compound	symmetry	case	functional	remark	result	experiment
intermetallic MnAl₄	#229	-	DFT (PBEsol)	-	electronic DOS in a window of about ±0.4 eV centered on the Fermi energy 0.466 states/eV per atom; largest single-site spin moment (m_max) 0.881 μB	-
YScAlN3	C2/m	+2.4% uniaxial strain along [001], other dimensions held	DFT (PBE)	-	electron band mass 0.30 mₑ	-
potassium cobalt oxide (KCoO₂)	#82	ε_biax = +0.75% in the (001) plane	DFT (PBE)	-	a 5.808 angstrom; unit-cell edge length c 7.180 angstrom; mass density 3.567 g cm⁻³; mean nearest-neighbour distance 2.080 angstrom; shortest K nearest-neighbour distance 2.794 angstrom; distance from potassium to the furthest atom in its first coordination sphere 2.794 angstrom	unstrained KCoO2 (tetragonal, P4/nmm): density = 3.65 g/cm³ (powder, directly measured, not X-ray density)
magnesium zinc sulfide (MgZn₃S₄)	#25	-	MACE-MPA-0 (machine-learned potential)	-	formation energy from the elements -1.0 eV atom⁻¹	-
magnesium cadmium nickel telluride (Mg₃CdNi₂Te₆)	#6	-	SevenNet-l3i5 (machine-learned potential)	-	V/N 30 A^3/atom	-
ZnGeN₂	#46	-	DFT (r2SCAN)	doubtful: the gap is so narrow that the bands may be crossed or inverted	calculated VBM–CBM gap 0.1 eV	ZnGeN2 (Pna21): band gap = 3.4 eV (direct)
InCd₃PAs₂	#187	-	RPBE	-	electronic DOS in a window of about ±0.2 eV centered on the Fermi energy 0.546 states/eV per atom	-
μ-Fe₇Nb₆	#166	ε_biax = -1% in the (0001) plane	DFT (PBE)	-	lattice strain Δd/d_0 of the (0001) planes 0.800 %	-
intermetallic PtAgCuCo	#47	-	DFT (PBE)	-	mass density 12.35 g cm⁻³; mean nearest-neighbour distance 2.641 angstrom; a 3.433 angstrom; unit-cell edge length b 4.014 angstrom; unit-cell edge length c 4.151 angstrom; ⟨d_NN⟩ (Co site, 12-fold coordination) 2.740 angstrom	-
Ni₄Pt₄Ge₃Si₅	#6	-	RPBE	-	electronic DOS in a window of about ±0.4 eV centered on the Fermi energy 0.287 states/eV per atom	-
NiCoGeSi	#47	-	DFT (PBEsol)	-	a 2.815 angstrom; unit-cell edge length b 4.036 angstrom; unit-cell edge length c 4.040 angstrom; mass density 7.898 g cm⁻³; mean nearest-neighbour distance 2.460 angstrom; shortest Ge nearest-neighbour distance 2.460 angstrom	-
CdI2-type PtSe₂	-	uniaxial strain ∥ [0001]: -1%	PBE+D3(BJ)	-	electronic DOS in a window of about ±0.2 eV centered on the Fermi energy 0.239 states/eV per atom; Fermi velocity averaged over the Fermi surface 4.852 10⁵ m/s; E_strain 0.352 meV atom⁻¹; uniaxial stress (tension positive) -0.493 GPa	-